We ran PBE on a (010) slab of SnSi<sub>2</sub>Ge<sub>3</sub> (Imm2) (H-terminated 6.1 Å slab) and found that its E<sub>vac</sub> − E<sub>VBM</sub> is 4.27 eV.